Calculated properties

Calculations on the band of the bend of CH bonded to two C and two Co (mixed with the bend of NH bonded to C and two Co; bend of CH bonded to two C; the higher in wavenumber of 2 such; one mode per cell) at the reacting site after the step aniline → NHPh* + H* (aniline dissociates at a bond to H) on bare Co(0001) surface (supercell cross-section 0.8 nm²) with rev-vdW-DF2 (remark: not checked against measurements; the product may have lower forms) yield an absolute IR intensity A per cell (E-field perpendicular to the surface) of 0.0 km/mol.
With PBEsol, we obtain for the band of the rock of SiH3 bonded to Ge (2 modes per cell) at the reacting site after the step SiH4(g) → SiH3* + H* (at neighbouring atoms of two dimers in one row (bare Si and bare Ge)) on clean Si(001)-(2×1) surface (supercell cross-section 2.4 nm²) (remark: not checked against measurements; the product may have lower forms) an absolute IR intensity A per cell (E-field perpendicular to the surface) of 0.4 km/mol.
Calculations on the band of the bend of OH bonded to Si (mixed with the antisymmetric Si-N stretch of NH bonded to two Si; Si-O stretch of OH bonded to Si; the higher in wavenumber of 2 such; one mode per cell) at the reacting site after the step O-H* + HfCl4 → O-HfCl3* + HCl on β-Si₃N₄(0001) covered with OH (6.0 nm⁻²) and NH (6.0 nm⁻²) (supercell cross-section 1.5 nm²) with rev-vdW-DF2 (remark: not checked against measurements; the product may have lower forms) yield an absolute IR intensity A per cell (E-field perpendicular to the surface) of 0.3 km/mol.
With PBEsol, we obtain for the band of the bend of OH bonded to Ga and In (the highest in wavenumber of 4 such; one mode per cell) at the reacting site before the step O-SiH2(NEt2)* + H2O → O-SiH2(OH)* + HNEt2 (earlier: SiH2(NEt2)2 binds at O-H and loses NEt2 as HNEt2) on amorphous InGaZnO4 with 6.9 OH per nm² (1.2 nm² cell) (remark: not checked against measurements; one small patch, and a learned potential made the glass; rough, from few k-points) an integrated IR absorption intensity per cell, summed over both in-plane polarisations of 37 km/mol.
With PBEsol, we obtain for the band of the bend of OH bonded to three La (mixed with the bend of OH bonded to Hf and two La; the 3rd highest in wavenumber of 4 such; 6 modes per cell) at the reacting site before the step O-H* + O-HfCl3* → (O)2HfCl2* + HCl (earlier: HfCl4 binds at O-H and loses Cl as HCl) on hydroxyl-terminated hexagonal La₂O₃(0001) with a surface OH density of 10.0 nm⁻² (supercell cross-section 1.2 nm²) (remark: not checked against measurements; one of several forms of this termination) an absolute IR intensity A per cell (E-field perpendicular to the surface) of 12 km/mol.
With PBEsol, we obtain for the band of the Si-O stretch of OH bonded to Si (mixed with the bend of OH bonded to Si; motion of the slab's own bonds; the higher in wavenumber of 2 such; one mode per cell) at the reacting site before the step O-H* + SiMe2(NMe2)2 → O-SiMe(NMe2)2* + CH4 on amorphous SiO₂ with a surface OH density of 4.1 nm⁻² (supercell cross-section 1.5 nm²) (remark: not checked against measurements; one small patch, and a learned potential made the glass) an absolute IR intensity A per cell (E-field perpendicular to the surface) of 0.0 km/mol.
With PBEsol, we obtain for the band of the Hf-O stretch of OH bonded to two Hf (one mode per cell) at the reacting site after the step O-MoF5* + H2O → O-MoF4(OH)* + HF (earlier: MoF6 binds at O-H and loses F as HF) on hydroxylated monoclinic HfO2(-111), with 2.3 terminal OH and 2.3 bridging OH per nm² (1.3 nm² cell) (remark: not checked against measurements; other bonds also changed, which the equation doesn't show; the product may have lower forms; less sure, as it couples to atoms that were held; rough, from few k-points) an integrated IR absorption intensity per cell, summed over both in-plane polarisations of 11 km/mol.
Calculations on the band of the wag of BH2 bonded to two Ge (one mode per cell) at the reacting site after the step BH3(g) → BH2* + H* (at the two atoms of one dimer (bare Ge and bare Ge)) on clean Ge(001)-(2×1) surface (supercell cross-section 2.6 nm²) with rev-vdW-DF2 (remark: not checked against measurements; other bonds also changed, which the equation doesn't show; the product may have lower forms) yield an absolute IR intensity A per cell (E-field perpendicular to the surface) of 0.4 km/mol.
With rev-vdW-DF2, we obtain for the band of the in-plane vibration of H bonded to three Mo (mixed with the up-and-down vibration of H bonded to three Mo; the higher in wavenumber of 2 such; one mode per cell) at the reacting site before the step Br* + H* → HBr (earlier: HBr dissociates at a bond to H) on bare Mo(110) (1.1 nm² cell) (remark: not checked against measurements) an absolute IR intensity A per cell (E-field perpendicular to the surface) of 0.5 km/mol.
Calculations on the band of the Si-O stretch of O bonded to two Al and Si (mixed with the bend of OH bonded to two Al; skeletal bend at Si bonded to three C and O; one mode per cell) at the reacting site before the step O-SiMe3* + TiCl4 → O-TiCl3* + SiMe3Cl (earlier: SiMe3(NMe2) binds at O-H and loses NMe2 as HNMe2) on hydroxylated α-Al₂O₃(0001) slab bearing 15.3 bridging OH per square nanometer of surface (supercell cross-section 1.4 nm²) with rev-vdW-DF2 (remark: not checked against measurements) yield an absolute IR intensity A per cell (E-field perpendicular to the surface) of 66 km/mol.
Calculations on the band of the O-H stretch of OH bonded to two Zr (4 modes per cell) on hydroxylated monoclinic ZrO2(001), with 7.5 bridging OH per nm² (1.1 nm² cell) with PBEsol (remark: not checked against measurements) yield an absolute IR intensity A per cell (E-field perpendicular to the surface) of 40 km/mol.
With rev-vdW-DF2, we obtain for the band of the skeletal bend at N bonded to two C and two Ir (mixed with the skeletal bend at Ir bonded to 9 Ir and N; the 3rd highest in wavenumber of 3 such; one mode per cell) at the reacting site after the step Hf(NMe2)4 → Hf(NMe2)3* + NMe2* on bare Ir(111) surface (supercell cross-section 1.0 nm²) (remark: not checked against measurements; the product may have lower forms) an absolute IR intensity A per cell (E-field perpendicular to the surface) of 0.0 km/mol.
With PBEsol, we obtain for the band of the bend of SH bonded to Si and Zn (mixed with the rock of CH3 bonded to Si; the higher in wavenumber of 2 such; one mode per cell) at the reacting site after the step S-H* + SiMe3(NMe2) → S-SiMe3* + HNMe2 on H₂S-covered zinc-blende ZnS(110) (one molecule per topmost Zn, degree of dissociation into SH and H equal to 1/3) (supercell cross-section 1.2 nm²) (remark: not checked against measurements; the product may have lower forms; rough, from few k-points) an integrated IR absorption intensity per cell, summed over both in-plane polarisations of 120 km/mol.
Calculations on the band of the antisymmetric C-H stretch of CH3 bonded to N (the 2nd highest in wavenumber of 3 such; 12 modes per cell) at the reacting site after the step Hf(NMe2)4 → Hf(NMe2)3* + NMe2* on bare (101̄0) facet of GaN (supercell cross-section 1.0 nm²) with PBEsol (remark: not checked against measurements; the product may have lower forms) yield an absolute IR intensity A per cell (E-field perpendicular to the surface) of 56 km/mol.
Calculations on the band of the antisymmetric deformation of CH3 bonded to N (4 modes per cell) at the reacting site after the step SiMe3(NMe2) → SiMe3* + NMe2* on bare Au(111) surface (supercell cross-section 1.2 nm²) with rev-vdW-DF2 (remark: not checked against measurements; the real surface's full reconstruction is left out; the product may have lower forms) yield an absolute IR intensity A per cell (E-field perpendicular to the surface) of 2.4 km/mol.
With rev-vdW-DF2, we obtain for the band of the O-H stretch of hydrogen-bonded OH bonded to Hf and Si (one mode per cell) at the reacting site after the step O-H* + HfCl4 → O-HfCl3* + HCl on 4H-SiC(0001), with one OH on each top Si atom (1.0 nm² cell) (remark: not checked against measurements; an idealized termination; the product may have lower forms) an absolute IR intensity A per cell (E-field perpendicular to the surface) of 13 km/mol.